[r2SCAN+U] Co(VO)2(PO4)2·4H2O (P-1), 300 K: four-phonon scattering as a percentage of all scattering of heat-carrying phonons = 13, wave-like tunneling share of κ_L in percent = 13
[HSE06] ZrSiO4 (I4_1/amd), La_{Zr}-La_{Zr} pair (remark: the host may rearrange around La_Zr–La_Zr(+2); the host may rearrange around La_Zr–La_Zr(+1)): (+2/+1) thermodynamic transition level above the valence band edge = 0.07 eV, (+2/+1) thermodynamic transition level below the conduction band edge = 6.39 eV
[r2SCAN] copper gold selenide CuAuSe4 (P2/c): unsigned quadrupole coupling constant (QCC) of Au = 294 MHz, frequency of the uppermost Au NQR line = 151 MHz
[r2SCAN+U+rVV10] copper gold fluoride Cu2AuF8 (P-1): magnetisation μ_0M = 0.25 T, Fermi-level spin polarization = -100 %
[r2SCAN] Al2Mo3O12 (Pbcn), neutral Mo vacancy, site 8d at 0.15 0.1 0.38, Mo-rich: formation energy before relaxation = 17.61 eV, change in net magnetic moment = 2 μB
[r2SCAN + spin-orbit coupling] scandium chromium phosphide ScCrP (P-62m): orbital magnetic moment of chromium with spins along c = -0.006 μB, Cr orbital moment for magnetization along the b axis = -0.007 μB
[r2SCAN + spin-orbit coupling] Zr3VPd12 intermetallic (P4/mmm): magnetocrystalline anisotropy energy per unit volume = 0.053 MJ/m³, MCA energy = 0.083 meV per magnetic atom
[r2SCAN] Ca6Ge2N (P2_1/c): heat of formation = -0.79 eV atom⁻¹
[r2SCAN] Ir5AuZn6 intermetallic (Immm), 197Au Mössbauer spectrum: quadrupole splitting (QS) at the Au site = -0.57 mm/s, Au-site V_zz = -4.78 ×10²¹ V/m², η of the EFG at Au = 0.87
[r2SCAN] amorphous Co–Y–B (69 at.% Co, 24 at.% Y and 7 at.% B) (remark: a learned potential made the glass; the density missed its lab check): mean coordination by solid-angle shells = 11.605, mean bond length by solid-angle shells = 2.715 Å
[r2SCAN] Zr3CoAu (C2/m): unsigned quadrupole coupling constant (QCC) of Au = 63.7 MHz, frequency of the uppermost Au NQR line = 33.8 MHz
[HSE06 + spin-orbit coupling] ordered W0.75Mo0.25S2 (P-6m2), conduction-band electrons: peak thermoelectric power factor per relaxation time at 300 K = 10 ×10¹⁰ W/(m K² s), peak thermoelectric power factor per relaxation time at 600 K = 30 ×10¹⁰ W/(m K² s), peak thermoelectric power factor per relaxation time at 900 K = 53 ×10¹⁰ W/(m K² s)
[r2SCAN] amorphous Al0.8Si0.2O1.6 on InSb (remark: a learned potential made the glass; this method failed its lab check): insulator mass density ρ = 2.727 g/cm^3, high-frequency dielectric constant of the insulator = 2.516
[r2SCAN] lanthanum gold aluminum silicide La2Au3Al4Si2 (Cmmm): η of the EFG at La = 0.00, η of the EFG at Si = 0.12
[r2SCAN with HSE06 band edges] BaTeO3 (P2_1/m), Sb_{Te}, at the defect's most favorable μ limit (remark: further charges may be stable): defect formation energy at the valence band maximum (q = +1) = -0.23 eV
[HSE06 + spin-orbit coupling] InZnON (Pmc2_1): undoped Seebeck coefficient α at 600 K (scattering rate ∝ DOS) = -872 uV/K, undoped Seebeck coefficient α at 900 K (scattering rate ∝ DOS) = -563 uV/K
[HSE06 + spin-orbit coupling] LaBiOS2 (P4/nmm): intrinsic carrier conc. (T = 300 K) = 8.1e+13 cm⁻³
[HSE06 + spin-orbit coupling] Sn2Sb2Te5 (P-3m1), p-type transport: Seebeck coefficient at 600 K and a carrier concentration of 1e+21 cm⁻³ = 63 uV/K
[r2SCAN] HfTi2IrAu2Al3 (Amm2): Au-site V_zz = -9.26 ×10²¹ V/m², η of the EFG at Au = 0.84, unsigned quadrupole coupling constant (QCC) of Au = 122 MHz, frequency of the uppermost Au NQR line = 68.1 MHz
[r2SCAN+U+rVV10] MnNaIBr2 (P2_1/m): net magnetization = 0.00 μB/atom
[GW (G0W0 from r2SCAN)] AgMgInSe3 (Cm): calculated bandgap = 1.58 eV
[r2SCAN+rVV10 with HSE06 band edges] Rb2K2OI2 (I4/mmm), Ba on Rb's site (remark: further charges may be stable): (+1/0) thermodynamic transition level below the conduction band edge = 0.35 eV
[r2SCAN+rVV10 and r2SCAN] lead titanium oxide Pb9TiO11 (P4): h⁺ polaron eff. mass = 3.5 m₀
[r2SCAN+rVV10] Hg2Cd2ZnSe5 (I-4m2): Hg-site V_zz = -4.22 ×10²¹ V/m², η of the EFG at Hg = 0.02, unsigned quadrupole coupling constant (QCC) of Hg = 39.5 MHz, frequency of the uppermost Hg NQR line = 19.7 MHz
[r2SCAN+rVV10] titanium nitride (001) coating on rock salt-type sodium chloride (001): equilibrium interfacial distance d_0 = 2.99 Å
[r2SCAN] Pd3AuAl2 intermetallic (P2_1/m), 197Au Mössbauer spectrum: quadrupole splitting (QS) at the Au site = -1.38 mm/s, Au-site V_zz = -12.8 ×10²¹ V/m², η of the EFG at Au = 0.32
[r2SCAN] IrPS (P21/c): Ir-site V_zz = 9.13 ×10²¹ V/m², η of the EFG at Ir = 0.32, unsigned quadrupole coupling constant (QCC) of Ir = 180 MHz, frequency of the uppermost Ir NQR line = 91.5 MHz
[r2SCAN] Y2P4O13 (C222_1): root-mean-square displacement of yttrium atoms along a at 298 K = 0.074 Å, rms displacement of Y along the b axis at 298 K = 0.079 Å, root mean square atomic displacement (Y, ∥ c, 298 K) = 0.073 Å, root-mean-square displacement of phosphorus atoms along a at 298 K = 0.079 Å, rms displacement of P along the b axis at 298 K = 0.081 Å, root mean square atomic displacement (P, ∥ c, 298 K) = 0.071 Å
[r2SCAN] Ba2BiIrO6 (P-1): η of the EFG at Bi = 0.36
[r2SCAN+rVV10] mercury cadmium selenide HgCd2Se3 (Cc): root-mean-square displacement of mercury atoms along a at 298 K = 0.195 Å, rms displacement of Hg along the b axis at 298 K = 0.198 Å, root mean square atomic displacement (Hg, ∥ c, 298 K) = 0.199 Å, root-mean-square displacement of cadmium atoms along a at 298 K = 0.159 Å, rms displacement of Cd along the b axis at 298 K = 0.156 Å, root mean square atomic displacement (Cd, ∥ c, 298 K) = 0.159 Å
[HSE06] Ca3UPu2N6 (C2/m): calculated bandgap = 0.83 eV
[r2SCAN + spin-orbit coupling] Sc6Fe2In intermetallic (Immm): magnetocrystalline anisotropy energy per unit volume = 0.022 MJ/m³, MCA energy = 0.013 meV per magnetic atom